DFT results

Formula, Space group, Case, Functional, Remark, ¹⁷O isotropic hyperfine coupling constant [MHz], Uniaxial hyperfine constant b of the oxygen-17 nucleus (A∥ = a + 2b) [MHz], ¹⁷O quadrupole coupling constant [MHz], net unpaired spin inside the atomic Voronoi polyhedron [electrons]
alpha-Al₂O₃, R3̄c, "Ta in an interstitial position (Taᵢ), charge -1, spin 1, about C1 symmetry, nucleus: O with 3 Al at 1.86 to 1.94 Å and 1 Ta at 2.14 Å, 2.14 Å from the atom with the most spin", DD-PBE0 on HSE06 geometries, this charge is never the stable one; the ground state is unsure, -2.49, 3.09, -1.31, 0.093
monoclinic HfO2, P21/c, "F on O's site next to Y on Hf's site, charge +1, spin 1/2, on the O site with 3 Hf at a mean 2.08 Å, about C1 symmetry, nucleus: O with 2 Hf at 2.13 to 2.15 Å and 1 Y at 2.40 Å, with the most spin", DD-PBE0 on HSE06 geometries, -, -43.9, -109, -13.0, 0.727